Calculated properties

- anatase TiO₂, vanadium replacing titanium, most stable geometry for each charge state: DD-r²SCAN (remark: not checked against measurements) E(+1/0) - E_VBM 2.22 eV, shift per unit pressure of the (+1/0) defect level measured from the valence band edge, ET − EV 5 meV/GPa, pressure coefficient of the energy separation from the (+1/0) level up to the CBM -7 meV/GPa
- Re_Hf in free-standing monolayer 1T-HfS₂: HSE06 (remark: the defect holds the carrier little better than the perfect sheet does; a charge is only barely stable; such values missed their lab check) E(+2/+1) - E_VBM -0.25 eV, E_CBM - E(+2/+1) 2.43 eV, defect level ε(+2/+1) with respect to the vacuum level -7.31 eV
- monoclinic ZrO₂, rhodium replacing zirconium (RhZr): r²SCAN with HSE06 band edges (remark: less sure for a partly filled d or f shell; the host's gap may be too narrow) E(+2/+1) - E_VBM 0.72 eV, E_CBM - E(+2/+1) 4.49 eV, E(+1/0) - E_VBM 1.29 eV, E_CBM - E(+1/0) 3.91 eV, E(0/-1) - E_VBM 2.01 eV, E_CBM - E(0/-1) 3.20 eV
- free-standing SnO monolayer with Sn at the O site: dielectric-dependent range-separated hybrid r²SCAN (remark: such values missed their lab check) E(-1/-2) - E_VBM 3.74 eV, E_CBM - E(-1/-2) 1.88 eV, defect level ε(-1/-2) with respect to the vacuum level -3.32 eV